Computed values

Bi2CrSe4Cl (C2/m, #12); r2SCAN+rVV10; formation energy: -0.71 eV/atom
CaMgAu4 (C2/m, #12); r2SCAN meta-GGA; colour CIELAB (L*): 86; colour CIELAB (a*): -6; colour CIELAB (b*): 9; colour CIELAB (C*): 11
Pt5Ag (Cmmm, #65); r2SCAN meta-GGA; elastic constant (C44): 89.6 GPa; elastic constant (C55): 94.6 GPa; elastic constant (C66): 66.7 GPa
La2AgAl3 (Fmmm); r2SCAN meta-GGA; formation energy: -0.45 eV/atom
MnPd3Te8 (C2/m, #12); r2SCAN+rVV10; electrons per atom (filled shells, Te 5p): 4.2; band centre from the Fermi level (filled shells, Te 5p): -3.34 eV
Rb3CaAs2O6 (P-3m1); r2SCAN meta-GGA; field gradient Vzz (Ca): 0.23 ×10²¹ V/m²; field gradient's asymmetry (Ca): 0.00; quadrupole coupling size (Ca): 0.230 MHz; highest NQR line (Ca): 0.049 MHz; field gradient Vzz (As): -14.3 ×10²¹ V/m²; field gradient's asymmetry (As): 0.00
Rb2IrTe3O12 (C2/m, #12); r2SCAN meta-GGA; other spins edge below the valence band top: 0.25 eV; other spins edge above the conduction band bottom: 0.85 eV
Li2CaYF8 (I-4); r2SCAN meta-GGA; magnetic moment: 0.08 μB/atom